DFT results

Q: What does PW91 give for ordered PbZr0.5Ti0.5O3 (space group R3m, No. 160) (remark: doubtful: it includes the strain energy of another functional's geometry)?
A: The E − E(I4mm) is 1.21 meV per atom.